Simulation summary

compound & space group & system & theory & remark & result \\
\hline
hexagonal B3 H18 Li1 Mg1 N2 & No. 176 & hole carriers & r²SCAN + SOC & - & S (300 K, doping 1e+18 cm⁻³) 680 uV/K; S (300 K, doping 1e+19 cm⁻³) 482 uV/K; S (300 K, doping 1e+20 cm⁻³) 291 uV/K; S (300 K, doping 1e+21 cm⁻³) 141 uV/K \\
hexagonal Co3SnGe2 (cobalt tin germanide) & No. 191 & - & r2SCAN & - & relative increase in electrical resistivity with temperature at 300 K 0.36 % per K; 77 K resistivity 1.4 micro-ohm cm; lowest 8 nm nanowire resistivity among the three axes at 300 K 5.3 micro-ohm cm; electronic mean free path λ at T = 300 K weighted by contribution to the current 12 nm; τ_Drude (300 K) 21 fs; electronic thermal conductivity κe at 300 K estimated using the Wiedemann-Franz law 82 W m-1 K-1 \\
Mg2Ga2Se5 & P-3m1 & at 300 K & r²SCAN+rVV10 & - & lattice thermal conductivity along the a axis within a single 100 nm grain 5.1 W m-1 K-1; κL ∥ b (within one 100 nm grain) 5.1 W m-1 K-1; intragrain lattice thermal conductivity along c for a grain size of 100 nm 0.53 W m-1 K-1 \\
tetragonal BaPd2P4 (barium palladium phosphide) & No. 139 & hole carriers & HSE06 + SOC & - & max. power factor/τ (T = 300 K) 8.6 ×10¹⁰ W/(m K² s); max. power factor/τ (T = 600 K) 22 ×10¹⁰ W/(m K² s); max. power factor/τ (T = 900 K) 32 ×10¹⁰ W/(m K² s) \\
dysprosium aluminate perovskite & - & 600 K & r2SCAN & - & phonon frequency below which 50% of the heat is carried for a grain size of 100 nm 84 cm-1; phonon frequency below which 90% of the heat is carried for a grain size of 100 nm 484 cm-1 \\
monoclinic Au1 Cs1 P1 S2 Se1 & No. 12 & 300 K & r²SCAN+rVV10 & - & median velocity of phonons carrying heat along the best-conducting direction 1.3 km s⁻¹; median lifetime of phonons carrying heat along the best-conducting direction 12 ps \\
hexagonal SrCo6O11 (strontium cobalt oxide) & No. 194 & - & r²SCAN+U & - & (s11 + s12) at T = 0 K 2.35 1/TPa; compliance coefficient S13 (0 K) -0.89 1/TPa; compliance coefficient S33 (0 K) 4.26 1/TPa \\
BaMg2Hf2O7 & I4/mmm & at 300 K & r2SCAN & - & median velocity of phonons carrying heat along the best-conducting direction 2.3 km s⁻¹; median lifetime of phonons carrying heat along the best-conducting direction 2.6 ps \\
orthorhombic Ag2 Ge1 S1 Se2 & No. 36 & - & r²SCAN+rVV10 and r²SCAN & signs depend on the cell's orientation & piezoelectric stress coefficient e15 -0.20 C/m2; piezoelectric stress coefficient e24 -0.10 C/m2; piezoelectric stress coefficient e31 -0.17 C/m2; piezoelectric stress coefficient e32 -0.24 C/m2; piezoelectric stress coefficient e33 -0.09 C/m2 \\
rhombohedral CaBi2Se4 (calcium bismuth selenide) & No. 166 & - & r²SCAN+rVV10 and r²SCAN & - & frequency of the strongest IR mode 129 cm-1; integrated intensity of the strongest infrared absorption band 834 km/mol; total infrared absorption intensity 2609 km/mol; highest longitudinal-optic (LO) polar mode frequency 256 cm-1 \\
tetragonal PtAlTaO6 (platinum aluminum tantalum oxide) & No. 102 & CB electrons & r²SCAN + SOC & - & maximum S²σ/τ at 300 K for abs(S) ≥ 100 μV/K 3.2 ×10¹⁰ W/(m K² s) \\
monoclinic As1 Be1 Ge1 P1 & No. 9 & 600 K & r2SCAN & - & ω at 50% κph accumulation 68 cm-1; ω at 90% κph accumulation 132 cm-1 \\
triclinic Sr4ZrN4 (strontium zirconium nitride) & No. 2 & - & r2SCAN & - & distance to the convex hull 0.0 meV per atom; cohesive energy Ec 4.69 eV/atom; density 4.65 g/cc \\
tetragonal Ba9 Ge4 O1 & No. 87 & 300 K & r2SCAN & - & median MFP of heat-carrying phonons 19 nm; median speed of heat-carrying phonons 1.5 km s⁻¹; median relaxation time τ of the heat carriers 9.8 ps \\
monoclinic Ca4 S3 Se1 & No. 13 & - & r2SCAN & - & rms displacement of Ca along the a axis at 298 K 0.091 Å; rms displacement of Ca along the b axis at 298 K 0.091 Å; 298 K rms displacement ⟨u_c²⟩^(1/2) of calcium atoms 0.091 Å; rms displacement of Se along the a axis at 298 K 0.085 Å; rms displacement of Se along the b axis at 298 K 0.085 Å; 298 K rms displacement ⟨u_c²⟩^(1/2) of selenium atoms 0.086 Å \\
Be2SnGeP4 & I-4 & at 300 K & r2SCAN & - & median MFP of heat-carrying phonons 420 nm; median speed of heat-carrying phonons 3.3 km s⁻¹; median relaxation time τ of the heat carriers 120 ps \\
trigonal CdZn3O4 (cadmium zinc oxide) & No. 156 & - & r²SCAN + SOC & The undoped crystal's own electrons and holes change the coefficient by 10 μV/K or more up to 10¹⁸ per cm³ at 600 K and up to 10¹⁹ at 900 K, and the second set's often at heavier doping and lower temperature too. Those values, of which some even have their sign reversed, hang on the gap, and on giving electrons and holes the same relaxation time. r2SCAN usually makes a gap too narrow. HSE06 gives these bands a gap of 1.70 eV & S (undoped, τ ∝ 1/DOS, 600 K) -434 uV/K; S (undoped, τ ∝ 1/DOS, 900 K) -277 uV/K \\
double perovskite La2NiTiO6 & - & 600 K & r²SCAN+U & - & phonon frequency below which 50% of the heat is carried for a grain size of 100 nm 61 cm-1; phonon frequency below which 90% of the heat is carried for a grain size of 100 nm 232 cm-1 \\
tetragonal LiCa2C3H & No. 127 & CB electrons & r²SCAN + SOC & - & S (900 K, doping 1e+18 cm⁻³) -708 uV/K; S (900 K, doping 1e+19 cm⁻³) -510 uV/K; S (900 K, doping 1e+20 cm⁻³) -314 uV/K; S (900 K, doping 1e+21 cm⁻³) -135 uV/K \\
Y3CuGeS7 & P63 & holes & HSE06 + SOC & - & S (900 K, doping 1e+18 cm⁻³) 705 uV/K; S (900 K, doping 1e+19 cm⁻³) 506 uV/K; S (900 K, doping 1e+20 cm⁻³) 310 uV/K; S (900 K, doping 1e+21 cm⁻³) 122 uV/K \\
C8H8Br2 & P21/c & - & r²SCAN+rVV10 & - & rms displacement of Br along the a axis at 298 K 0.182 Å; rms displacement of Br along the b axis at 298 K 0.181 Å; 298 K rms displacement ⟨u_c²⟩^(1/2) of bromine atoms 0.182 Å \\
InTa7O19 & P-6c2 & - & r2SCAN & signs depend on the cell's orientation & piezoelectric stress coefficient e22 -0.24 C/m2 \\
orthorhombic Ba3 O1 Si1 & No. 74 & - & r²SCAN + SOC & The undoped crystal's own electrons and holes change the coefficient by 10 μV/K or more up to 10¹⁸ per cm³ at 300 K, up to 10¹⁹ at 600 K and up to 10²⁰ at 900 K, and the second set's often at heavier doping and lower temperature too. Those values hang on the gap, and on giving electrons and holes the same relaxation time. r2SCAN usually makes a gap too narrow. HSE06 gives these bands a gap of 0.34 eV & undoped thermopower at 300 K with ∇T along a -11 uV/K; undoped thermopower at 600 K with ∇T along a -41 uV/K; undoped thermopower at 900 K with ∇T along a -52 uV/K; intrinsic Sbb(300 K) -308 uV/K; intrinsic Sbb(600 K) -93 uV/K; intrinsic Sbb(900 K) -22 uV/K \\
monoclinic Mg1 P1 S2 Se1 & No. 12 & hole carriers & r²SCAN + SOC & - & max. power factor/τ (T = 300 K) 13 ×10¹⁰ W/(m K² s); max. power factor/τ (T = 600 K) 26 ×10¹⁰ W/(m K² s); max. power factor/τ (T = 900 K) 35 ×10¹⁰ W/(m K² s) \\
orthorhombic Nb1 P1 Se1 & No. 71 & - & r2SCAN & - & formation energy per atom -0.83 eV/atom \\
monoclinic Ga1 Nb1 O12 P2 S1 & No. 9 & - & r2SCAN & - & refractive index for light polarized at θ = 19° from z and φ = 180° from x 1.722; refractive index for light polarized along the b axis 1.754; refractive index for light polarized at θ = 71° from z and φ = 0° from x 1.773 \\
ZrNi2Al5 & I4/mmm & - & r2SCAN & - & intraband plasma frequency Ωp 4.2 eV; ⟨v_F²⟩^(1/2) 0.58 ×10⁶ m/s; electron–phonon coupling-weighted log-average phonon energy ħω_log 23 meV; ħω̄_2 28 meV; product λ⟨ω²⟩ of electron-phonon coupling strength and mean-square phonon energy 160 meV²; phonon energy at which the cumulative electron-phonon coupling λ(ω) reaches half its total 22 meV \\
hcp zirconium & - & - & r2SCAN & - & frequency of the strongest Raman-active phonon 90 cm-1 \\
2H-tin disulfide & - & CB electrons & r²SCAN + SOC & - & S (300 K, doping 1e+18 cm⁻³) -568 uV/K; S (300 K, doping 1e+19 cm⁻³) -371 uV/K; S (300 K, doping 1e+20 cm⁻³) -185 uV/K; S (300 K, doping 1e+21 cm⁻³) -52 uV/K \\
Sr4MgFe2O6S2 & P-4m2 & - & r2SCAN & - & 298 K rms displacement ⟨u_c²⟩^(1/2) of strontium atoms 0.077 Å; square root of the mean-square displacement (MSD) of Sr along an axis normal to c at 298 K 0.081 Å; 298 K rms displacement ⟨u_c²⟩^(1/2) of magnesium atoms 0.082 Å; square root of the mean-square displacement (MSD) of Mg along an axis normal to c at 298 K 0.099 Å; 298 K rms displacement ⟨u_c²⟩^(1/2) of iron atoms 0.073 Å; square root of the mean-square displacement (MSD) of Fe along an axis normal to c at 298 K 0.064 Å \\
MnP-type PdSn & - & Sn(3d5/2) photoemission peak & HSE06 & - & binding energy relative to the Fermi level 482.49 eV \\
K2NiO2 & I4/mmm & at 300 K & r²SCAN+U & - & lattice thermal conductivity along the a axis within a single 100 nm grain 2.5 W m-1 K-1; κL ∥ b (within one 100 nm grain) 2.5 W m-1 K-1; intragrain lattice thermal conductivity along c for a grain size of 100 nm 4.0 W m-1 K-1 \\